Computed values

According to r²SCAN, AuPrGe in P6<sub>3</sub>mc, no. 186 has an imaginary dielectric function ε<sub>2</sub> (interband only) at 3 eV of 10 and an imaginary dielectric function ε<sub>2</sub> (interband only) at 5 eV of 12.
According to r²SCAN, GaZr<sub>4</sub>Sb in P4/mcc, no. 124 has an imaginary dielectric function ε<sub>2</sub> (interband only) at 0.5 eV of 43, an imaginary dielectric function ε<sub>2</sub> (interband only) at 0.75 eV of 45, an imaginary dielectric function ε<sub>2</sub> (interband only) at 1 eV of 33, an imaginary dielectric function ε<sub>2</sub> (interband only) at 1.25 eV of 24, an imaginary dielectric function ε<sub>2</sub> (interband only) at 1.5 eV of 22 and an imaginary dielectric function ε<sub>2</sub> (interband only) at 2 eV of 20.
At the r²SCAN level, NbZrAs in Pmmn, no. 59 shows an imaginary dielectric function ε<sub>2</sub> (interband only) at 3 eV of 19 and an imaginary dielectric function ε<sub>2</sub> (interband only) at 5 eV of 8.9.
According to r²SCAN, Y2Au2Al3 in C2/m has an imaginary dielectric function ε<sub>2</sub> (interband only) at 0.5 eV of 58, an imaginary dielectric function ε<sub>2</sub> (interband only) at 0.75 eV of 56, an imaginary dielectric function ε<sub>2</sub> (interband only) at 1 eV of 47, an imaginary dielectric function ε<sub>2</sub> (interband only) at 1.25 eV of 36, an imaginary dielectric function ε<sub>2</sub> (interband only) at 1.5 eV of 26 and an imaginary dielectric function ε<sub>2</sub> (interband only) at 2 eV of 19.
At the r²SCAN+rVV10 level, SnY<sub>3</sub>Se<sub>2</sub> in Immm, no. 71 shows an imaginary dielectric function ε<sub>2</sub> (interband only) at 3 eV of 8.9 and an imaginary dielectric function ε<sub>2</sub> (interband only) at 5 eV of 6.8.
According to r²SCAN, Zn<sub>2</sub>PtHf in Cmcm, no. 63 has an imaginary dielectric function ε<sub>2</sub> (interband only) at 0.5 eV of 47, an imaginary dielectric function ε<sub>2</sub> (interband only) at 0.75 eV of 47, an imaginary dielectric function ε<sub>2</sub> (interband only) at 1 eV of 43, an imaginary dielectric function ε<sub>2</sub> (interband only) at 1.25 eV of 37, an imaginary dielectric function ε<sub>2</sub> (interband only) at 1.5 eV of 29 and an imaginary dielectric function ε<sub>2</sub> (interband only) at 2 eV of 20.
According to r²SCAN, YLaS<sub>2</sub> in R-3m, no. 166 has an imaginary dielectric function ε<sub>2</sub> (interband only) at 3 eV of 1.6 and an imaginary dielectric function ε<sub>2</sub> (interband only) at 5 eV of 4.0.
According to r²SCAN, AgPd<sub>2</sub>Y<sub>6</sub> in Immm, no. 71 has an imaginary dielectric function ε<sub>2</sub> (interband only) at 3 eV of 7.1 and an imaginary dielectric function ε<sub>2</sub> (interband only) at 5 eV of 5.7.